gas-phase reaction InHI2 → InHI + I by PBE0-D3(BJ) (remark: not checked against measurements) → bond dissociation enthalpy at 298 K 268.9 kJ/mol, reaction entropy at 298 K and 1 bar 133 J/(mol K)
gas-phase reaction Ti(NMe2)3(OPh) → Ti(NMe2)3 + OPh by ωB97M-V//PBE0-D3(BJ) (remark: not checked against measurements; unsure, as CCSD(T) disagrees) → bond dissociation enthalpy at 298 K 368.9 kJ/mol, Gibbs energy of reaction at 298 K and 1 bar 315 kJ/mol, Gibbs energy of reaction at 500 K and 1 bar 276 kJ/mol, Gibbs energy of reaction at 700 K and 1 bar 236 kJ/mol
gas-phase reaction ZnCl(OH) → Zn(OH) + Cl by r²SCAN-D4//PBE0-D3(BJ) → bond dissociation enthalpy at 298 K 434.2 kJ/mol
gas-phase reaction SiH2(NMe2)2 → SiH(NMe2)2 + H by ωB97M(2)//PBE0-D3(BJ) → bond dissociation enthalpy at 298 K 388.3 kJ/mol
gas-phase reaction CuCl(N2) → CuCl + N2 by r²SCAN-D4//PBE0-D3(BJ) (remark: this method missed its lab check) → bond dissociation enthalpy at 298 K 144.3 kJ/mol
gas-phase reaction GaMe2(CF3) → GaMe(CF3) + Me by CCSD(T)//PBE0-D3(BJ) (remark: not checked against measurements) → bond dissociation enthalpy at 298 K 325.0 kJ/mol
the gas-phase reaction SnMe3I → SnMe3 + I by PBE0-D3(BJ) → bond dissociation enthalpy at 298 K 295.0 kJ/mol, reaction entropy at 298 K and 1 bar 132 J/(mol K)
the gas-phase reaction IrCp(CO)(py) → IrCp(py) + CO, py: pyridine by ωB97M(2)//PBE0-D3(BJ) (remark: not checked against measurements) → bond dissociation enthalpy at 298 K 104.0 kJ/mol
gas-phase reaction NbCl5(AsH3) → NbCl5 + AsH3 by CCSD(T)//PBE0-D3(BJ) (remark: not checked against measurements) → bond dissociation enthalpy at 298 K 43.4 kJ/mol
the gas-phase reaction Zr(NMe2)3(NSi2H6) → Zr(NMe2)3 + NSi2H6, NSi2H6: disilylamido by PBE0-D3(BJ) (remark: not checked against measurements) → bond dissociation enthalpy at 298 K 455.4 kJ/mol, reaction entropy at 298 K and 1 bar 194 J/(mol K)
gas-phase reaction Cr(CO)5(SMe2) → Cr(CO)5 + Me2S by ωB97M-V//PBE0-D3(BJ) (remark: this method missed its lab check) → bond dissociation enthalpy at 298 K 130.4 kJ/mol, Gibbs energy of reaction at 298 K and 1 bar 80 kJ/mol, Gibbs energy of reaction at 500 K and 1 bar 44 kJ/mol, Gibbs energy of reaction at 700 K and 1 bar 8 kJ/mol
gas-phase reaction WCl6 → WCl5 + Cl by ωB97M-V//PBE0-D3(BJ) (remark: spin-orbit coupling is treated only roughly) → bond dissociation enthalpy at 298 K 183.1 kJ/mol, Gibbs energy of reaction at 298 K and 1 bar 136 kJ/mol, Gibbs energy of reaction at 500 K and 1 bar 104 kJ/mol, Gibbs energy of reaction at 700 K and 1 bar 73 kJ/mol
gas-phase reaction Fe(C4H6)(CO)3 → Fe(CO)3 + butadiene, C4H6: butadiene by ωB97M(2)//PBE0-D3(BJ) (remark: not checked against measurements; far from the other functionals) → bond dissociation enthalpy at 298 K 403.7 kJ/mol
the gas-phase reaction ZnCl(acac) → ZnCl + acac, acac: acetylacetonato by PBE0-D3(BJ) (remark: not checked against measurements) → bond dissociation enthalpy at 298 K 391.9 kJ/mol, reaction entropy at 298 K and 1 bar 188 J/(mol K)
gas-phase reaction Cr(iPr-amd)3 → Cr(iPr-amd)2 + iPr-amd, iPr-amd: N,N'-diisopropylacetamidinato by PBE0-D3(BJ) (remark: not checked against measurements) → bond dissociation enthalpy at 298 K 274.5 kJ/mol, reaction entropy at 298 K and 1 bar 256 J/(mol K)
the gas-phase reaction B(CH2Ph)Cl2 → BCl2 + CH2Ph by PBE0-D3(BJ) (remark: not checked against measurements) → bond dissociation enthalpy at 298 K 369.7 kJ/mol, reaction entropy at 298 K and 1 bar 181 J/(mol K)
gas-phase reaction TiCl3(OMe) → TiCl3 + OMe by r²SCAN-D4//PBE0-D3(BJ) (remark: not checked against measurements) → bond dissociation enthalpy at 298 K 400.6 kJ/mol
the gas-phase reaction Ir(C5Me5)(chd) → Ir(chd) + C5Me5, chd: 1,3-cyclohexadiene by ωB97M-V//PBE0-D3(BJ) (remark: not checked against measurements) → bond dissociation enthalpy at 298 K 532.6 kJ/mol, Gibbs energy of reaction at 298 K and 1 bar 461 kJ/mol, Gibbs energy of reaction at 500 K and 1 bar 412 kJ/mol, Gibbs energy of reaction at 700 K and 1 bar 364 kJ/mol
gas-phase reaction HfCl3(NiPr2) → HfCl3 + NiPr2 by PBE0-D3(BJ) (remark: not checked against measurements) → bond dissociation enthalpy at 298 K 395.4 kJ/mol, reaction entropy at 298 K and 1 bar 197 J/(mol K)
gas-phase reaction SnMe3(OSiH3) → SnMe2(OSiH3) + Me by PBE0-D3(BJ) → bond dissociation enthalpy at 298 K 282.4 kJ/mol, reaction entropy at 298 K and 1 bar 153 J/(mol K)
the gas-phase reaction ScMe3 → ScMe2 + Me by PBE0-D3(BJ) (remark: not checked against measurements) → bond dissociation enthalpy at 298 K 272.9 kJ/mol, reaction entropy at 298 K and 1 bar 123 J/(mol K)
the gas-phase reaction Ti(OMe)3(OEt) → Ti(OMe)3 + OEt by r²SCAN-D4//PBE0-D3(BJ) (remark: not checked against measurements) → bond dissociation enthalpy at 298 K 393.8 kJ/mol
gas-phase reaction Nb(NtBu)(OH)3 → Nb(NtBu)(OH)2 + OH by ωB97M-V//PBE0-D3(BJ) (remark: not checked against measurements) → bond dissociation enthalpy at 298 K 488.8 kJ/mol, Gibbs energy of reaction at 298 K and 1 bar 435 kJ/mol, Gibbs energy of reaction at 500 K and 1 bar 399 kJ/mol, Gibbs energy of reaction at 700 K and 1 bar 364 kJ/mol
gas-phase reaction SiMe2 → SiMe + Me by ωB97M(2)//PBE0-D3(BJ) → bond dissociation enthalpy at 298 K 315.6 kJ/mol